Within HSE06-D3(BJ)//r²SCAN+rVV10, the reaction N-H* + Ru(PhEt)(Et-chd) → N-Ru(Et-chd)(PhEt·H)* (Ru(PhEt)(Et-chd) = (1-ethyl-1,4-cyclohexadiene)(ethylbenzene)ruthenium) on a-Si3N4 slab terminated by NH2 (4.3 nm⁻²) and NH (4.3 nm⁻²) (1.16 nm² supercell) (remark: not checked against measurements; its edge-sharing tetrahedra may be unusually reactive; one patch of a glass that a learned potential made; the reference surface relaxed to a lower form; the slab has a lower form) is found to have a ΔE, separated reactants → adsorbed products of 0.13 eV.

Within r2SCAN meta-GGA, an excess oxygen atom in a-Ta4N5 (one supercell, highest-energy transition state of the easiest percolating path, with Ta atoms at 1.96, 1.96 and 2.07 Å) (remark: a learned potential made the glass; no mode is imaginary here, as the unstable one also moves the host) is found to have a vibration frequency of the softest of the three oxygen modes in a static host of 282 cm^-1, a middle of the three O normal-mode frequencies in a rigid host of 678 cm^-1 and an O vibrational frequency (frozen host, highest of three modes) of 728 cm^-1.

Mo((CH3)3CN)2(N(CH3)2)2 adsorbed on Si-terminated tetragonal MoSi2(112) was studied in detailed balance with unit sticking on rev-vdW-DF2 (remark: this method missed its lab check on binding energies), where its log10 of the rate constant for desorption in s⁻¹ at 200 °C equals -8.6, its log10 of the rate constant for desorption in s⁻¹ at 300 °C equals -3.1 and its log10 of the rate constant for desorption in s⁻¹ at 400 °C equals 0.7.

an isolated pair of neutral Mn and Bi atoms (lowest electronic state found) was studied in scalar-relativistic r²SCAN, where its gap from the lowest to the next electron configuration found with the atoms 2 Å apart equals 0.39 eV, its gap from the lowest to the next electron configuration found with the atoms 2.2 Å apart equals 0.49 eV and its gap from the lowest to the next electron configuration found with the atoms 2.4 Å apart equals 0.47 eV.

wurtzite AlN with La on 16.7% of the cation sites ((0001) film at -3% biaxial strain, one quasi-random Al40La8N48 cell, lowest unconstrained path found for polarization reversal in 48 formula units) was studied in r²SCAN+rVV10 (remark: not checked against measurements), where its ferroelectric switching energy barrier equals 52.5 meV per formula unit.

Within r²SCAN ΔSCF on r²SCAN+rVV10 geometries, a C atom (in a molecule with no bond to the surface; bonded to 2 H, O and C) of intact adsorbed EtOH on Si(100)-(2×1), with one OH and one H on each dimer, and every OH on the same side of the row (coverage 0.85 per nm²) (remark: not checked against measurements) is found to have a core-level C 1s binding-energy shift (relative to C bonded to 2 H, O and C in gaseous EtOH) of -1.47 eV, an initial-state part of the C 1s shift (relative to C bonded to 2 H, O and C in gaseous EtOH) of 0.08 eV and a final-state (screening) part of the C 1s shift (relative to C bonded to 2 H, O and C in gaseous EtOH) of -1.55 eV.

Within r2SCAN meta-GGA, a near-interface Si dangling-bond defect backed by one N and two C at nitrided SiO2 on 4H-SiC(11-20) (0.6 Å into the 4H-SiC from interface 1, total charge 0, reaction: Si-H → bare Si + H in a nearby bond) (remark: one path at one site in one model; the bonds that change differ from those named; the same calculation in HSE06 missed its lab check) is found to have an activation barrier in the forward direction of 3.16 eV, an energy of the transition state relative to the final state of 0.52 eV and an energy change of the reaction (products minus reactants) of 2.64 eV.

the reaction cyclo[C(CHCH3)CHCHCHCH]* → cyclo[C(CHCH2)CHCHCHCH]* + H* on Al-terminated RuAl(100) was studied in optB88-vdW//rev-vdW-DF2 (remark: the same calculation in rev-vdW-DF2 missed its lab check), where its activation energy from the adsorbed reactant equals 1.27 eV and its transition-state energy relative to the gas-phase reactant equals -1.40 eV.

An O atom (of a hydroxyl; neighbours Ga at 2.04 Å (which has 5 O), In at 2.28 Å (5 O), In at 2.34 Å (6 O); H at 0.979 Å; 0.98 Å from the defect) at interstitial H (charge +1; as a hydroxyl; nearest metals Ga at 2.5 Å, Zn at 2.6 Å, In at 2.7 Å, In at 2.9 Å and In at 3.1 Å) in amorphous phase of In-Ga-Zn-O with 3:1:1 cation stoichiometry (broadened by 1 eV, energy scale aligned to the experimental peak of ZnO) was studied in LAK with a full core hole on r²SCAN geometries (remark: such values missed their lab check; a learned potential made the glass), where its onset energy of the oxygen K-edge NEXAFS spectrum at the 0.25 Mb level equals 533.62 eV, its O K-edge XAS centroid (528–548 eV) equals 539.16 eV, its O K-edge XAS peak position (1st of 2 peaks) equals 536.1 eV and its absorption peak position E_peak at the O K edge (peak 2 of 2) equals 539.4 eV.

Within r²SCAN+rVV10, one H2 molecule in a-TiSi2O6 (saddle-point configuration at one model cell's migration bottleneck, inside a ring containing 2 Ti, 4 Si and 6 O, centre 1.94 Å from the nearest atom of the guest-free glass, minimum guest–host distance 2.26 Å (H–O)) (remark: a learned potential made the glass) is found to have a molecular Bader charge of 0.00 e, a separation of the bonded atoms in the molecule of 0.740 angstrom, a largest atomic displacement u_max (glass atoms only) of 0.52 angstrom and a deformation energy of the glass of 0.17 eV.

The Zr–O complex (Zr_{Si}–O_{i}) in low quartz (silicon(IV) oxide) (charge +2, spin 1, about C1 symmetry, nucleus: Zr with 5 O at 1.89 to 2.36 Å, part of the defect, 3.45 Å from the atom with the most spin) was studied in HSE06 hybrid DFT, where its atomic spin population (Voronoi partitioning) equals -0.001 electrons and its d contribution to the site's PAW-sphere spin magnetisation equals -0.001 electrons.

An ordered monolayer of the carboxylic acid C9H18O2 (R-COOH → RCOO* + H*, R = octyl, H* on a surface anion) on bare (101)-oriented anatase TiO2 substrate (2-molecule cell, 5.17 molecules/nm²) was studied in optB88-vdW on rev-vdW-DF2 geometries (remark: not checked against measurements), where its grafting energy per molecule from the vapour onto the ungrafted surface (favourable when negative) equals -2.17 eV.

Within optB88-vdW//rev-vdW-DF2, Zn3N2 in Ia-3 (remark: not checked against measurements) is found to have a ΔfH at T = 298 K, harmonic, referenced to Zn(s) + N2(g) at p(N2) = 1 bar of 0.001 eV per atom.

the gas-phase reaction [Sn(OEt)2]2 → 2 Sn(OEt)2 was studied in a collision-limit estimate on CCSD(T)//PBE0-D3(BJ) (remark: not checked against measurements), where its upper bound on log10(k∞/s⁻¹) at 200 °C equals 0.6, its upper bound on log10(k∞/s⁻¹) at 300 °C equals 4.0 and its upper bound on log10(k∞/s⁻¹) at 400 °C equals 6.3.

The reaction [C4H10N]* + Ru(EtCp)2 → EtCp* + [C4H10N]Ru(EtCp) (Ru(EtCp)2 = bis(ethylcyclopentadienyl)ruthenium) at a full inhibitor layer of butylamine (bound by BuNH2 → C4H10N* + ½ H2; 6.1 per nm²), less one molecule per cell, on bare Cu(111) (1.48 nm² cell, gas at 10 Pa) was studied in transition-state theory on optB88-vdW//r²SCAN+rVV10 (remark: not checked against measurements; a higher saddle may lie on the way; an inhibitor lifts off the surface, over an unknown barrier; from a constrained structure, not a true saddle; includes a rearrangement of the surface; the reference layer relaxed to a lower form; the top may be a constrained point on the way into the layer; with estimated vibrations), where its lg(k/s⁻¹) for the reaction starting from the adsorbed state, 250 °C equals -10.5.

atomic H adlayer on Co(0001) (surface cell area 0.85 nm²) was studied in rev-vdW-DF2, where its φ (coverage 1.2 nm⁻²) equals 5.20 eV, its average Bader charge per adsorbate at a coverage of 1.2 nm⁻² equals -0.30 e, its φ (coverage 4.7 nm⁻²) equals 5.20 eV, its average Bader charge per adsorbate at a coverage of 4.7 nm⁻² equals -0.30 e, its φ (coverage 7.1 nm⁻²) equals 5.21 eV and its average Bader charge per adsorbate at a coverage of 7.1 nm⁻² equals -0.29 e.